DFT results

With r2SCAN, we obtain for MgAl2Se4 (space group I-4) a lattice parameter along the a axis of 5.770 Å and a lattice parameter c of 10.75 Å.